Simulation summary

Task: estimate the HSE03 result for a (001) slab of AlW4Se8 (F-43m, no. 216) (t_film = 10.1 Å).
Answer: density of states within about 0.2 eV of the Fermi level 0.341 states/eV per atom

Q: What does DFT (PBEsol) give for a neutral oxygen monovacancy (site 1 of 2) in IrSc2O6 (P42/mnm, no. 136) (calculated in a cell of 36 atoms)?
A: The density of states within about 0.4 eV of the Fermi level is 0.626 states/eV per atom.

Task: estimate the hybrid DFT (HSE06) result for a (100) slab of MnMgSi (P4/nmm, no. 129) (t_film = 7.6 Å) (remark: doubtful: the result may owe much to the strain of another method's geometry).
Answer: magnetic moment 1.25 μB per atom

Task: estimate the SCAN+rVV10 result for NiSbAs (Pmn21, no. 31).
Answer: density of states within about 0.2 eV of the Fermi level 0.391 states/eV per atom

Task: estimate the r²SCAN+rVV10 result for the (010) surface of Sc7Ge2Te2 (Imm2) (6.9 Å film).
Answer: calculated band gap 0.00 eV

Task: estimate the HSEsol result for the (11-20) surface of CaZnOS (P63mc) (9.3 Å film).
Answer: electron affinity 2.02 eV

Task: estimate the PBEsol+SOC result for GaOs3Co (Cm, no. 8).
Answer: density of states within about 0.4 eV of the Fermi level 1.014 states/eV per atom and energy of mixing from Os4Ga and Co4Ga in the I4/m structure -5.864 meV/atom

Q: What does hybrid DFT (HSE06) give for neutral nitrogen on the phosphorus site in Al3GaN3P (Amm2, no. 38) (calculated in a cell of 64 atoms)?
A: The calculated widest gap near the Fermi level is 0.542 eV and the calculated gap between filled and empty levels is 0.542 eV.